[r2SCAN+rVV10//rev-vdW-DF2] the reaction SiN* → N* + Si* on Ir(211) (remark: not checked against measurements): reaction energy for separately adsorbed reactants and products = -0.61 eV